* C<sub>6</sub>H<sub>8</sub>As<sub>2</sub> in P2<sub>1</sub>/c, #14, external pressure of 4 GPa: rVV10 hole mass (harmonic mean over directions) 0.353 m_e
* ZrSn5N8 in R-3m: AM05 (remark: doubtful) hole mass (harmonic mean over directions) 0.573 m_e
* K<sub>2</sub>SBr<sub>3</sub>F<sub>3</sub> in Fmm2, #42: DFT-PBEsol (remark: doubtful) hole mass (harmonic mean over directions) 2.181 m_e
* NaHgF<sub>3</sub> in R3c, #161: vdW-DF3-opt2 (remark: doubtful) hole mass (harmonic mean over directions) 2.922 m_e
* InVO<sub>4</sub>-V: optB88-vdW hole mass (harmonic mean over directions) 1.176 m_e
* HfSn<sub>2</sub>S<sub>5</sub>Se in Cm, #8: vdW-DF-cx (remark: doubtful) hole mass (harmonic mean over directions) 0.371 m_e
* elpasolite Cs<sub>2</sub>NaYbCl<sub>6</sub>, under biaxial strain of -2.4% in the (001) plane: TASK (remark: doubtful) hole mass (harmonic mean over directions) 1.868 m_e
* tetragonal CaTiO<sub>3</sub> in I4/mcm, #140, uniaxial strain ∥ [110]: +1.5%, transverse dimensions constant: AM05 (remark: doubtful) hole mass (harmonic mean over directions) 1.901 m_e
* GaAl<sub>4</sub>AsSb<sub>4</sub> in Imm2, #44, external pressure of 2 GPa: DFT-PBEsol hole mass (harmonic mean over directions) 0.166 m_e
* LaOH in F-43m: hybrid DFT (HSE06) (remark: doubtful) hole mass (harmonic mean over directions) 1.292 m_e
* Al<sub>7</sub>NSb<sub>6</sub> in I-4m2, #119: DFT (r2SCAN) hole mass (harmonic mean over directions) 0.223 m_e
* B2 MgO, external pressure of 4 GPa: TPSS hole mass (harmonic mean over directions) 1.119 m_e
* BaSiS<sub>3</sub> in C2/m, #12: PBEsol+D3(BJ) hole mass (harmonic mean over directions) 1.614 m_e
* ZrMo<sub>2</sub>O<sub>8</sub> in C2/m, #12: vdW-DF-cx hole mass (harmonic mean over directions) 2.207 m_e
* CsKTeSe in P3m1, #156, uniaxial strain ∥ [11-20]: +2.4%: SCAN hole mass (harmonic mean over directions) 1.827 m_e
* 1T-Gd2CCl2 in P-3m1: rVV10 (remark: doubtful) hole mass (harmonic mean over directions) 1.008 m_e
* Mg3Zn2CdS3Se3 in Cm: DFT-PBEsol hole mass (harmonic mean over directions) 0.434 m_e
* Y3InS6 in Cmc21, -0.75% uniaxial strain along [100]: DFT-PBEsol (remark: doubtful) hole mass (harmonic mean over directions) 0.613 m_e
* HfW<sub>2</sub>O<sub>8</sub> in P-3m1, #164: vdW-DF2 hole mass (harmonic mean over directions) 4.900 m_e, shear modulus (Hill average) 16.51 GPa, Young's modulus (Hill average) 42.86 GPa, elastic constant C11 112.5 GPa, elastic constant C12 60.06 GPa
* Li<sub>6</sub>TaBiO<sub>8</sub> in Fmm2, #42: DFT (r2SCAN) (remark: doubtful) hole mass (harmonic mean over directions) 2.641 m_e
* C<sub>21</sub>H<sub>12</sub>OTe<sub>2</sub> in P2/c, #13: HSE06+D3(BJ) hole mass (harmonic mean over directions) 1.373 m_e
* C<sub>26</sub>H<sub>18</sub>Se<sub>2</sub> in P-1, #2, external pressure of 4 GPa: MGGAC (remark: doubtful) hole mass (harmonic mean over directions) 2.500 m_e
* RbF<sub>5</sub> in I4<sub>1</sub>/amd, #141, constrained to the KF<sub>5</sub> lattice: DFT (r2SCAN) (remark: doubtful) hole mass (harmonic mean over directions) 0.441 m_e
* LiLa<sub>2</sub>FeO<sub>6</sub> in R-3, #148: hybrid DFT (HSE06) (remark: not the ground state) hole mass (harmonic mean over directions) 1.561 m_e, largest spin moment on one atom 2.712 μB
* Ca<sub>2</sub>CdO<sub>3</sub> in Immm, #71: r2SCAN+D3(BJ) (remark: doubtful) hole mass (harmonic mean over directions) 1.145 m_e
* C<sub>6</sub>H<sub>10</sub>ClNO<sub>2</sub> in P-1, #2: r2SCAN+D3(BJ) (remark: doubtful) hole mass (harmonic mean over directions) 4.268 m_e
* CTe<sub>2</sub> in P4<sub>2</sub>/mnm, #136: r2SCAN+D3(BJ) hole mass (harmonic mean over directions) 0.519 m_e
* CH7N7O4 in Pc: r2SCAN+D3(BJ) (remark: doubtful) hole mass (harmonic mean over directions) 4.680 m_e
* YZrNO2 in I212121, at 8 GPa: DFT-PBEsol hole mass (harmonic mean over directions) 1.041 m_e
* Bi<sub>2</sub>S<sub>2</sub>Te in R3m, #160: DFT (LDA) hole mass (harmonic mean over directions) 1.093 m_e
* C<sub>6</sub>H<sub>9</sub>N<sub>3</sub>S<sub>2</sub> in P2<sub>1</sub>, #4, under biaxial strain of -3% in the (001) plane: DFT (LDA) hole mass (harmonic mean over directions) 3.772 m_e
* C2H8CaN2O4Te2 in P21/c, at 8 GPa: r2SCAN+rVV10 hole mass (harmonic mean over directions) 1.497 m_e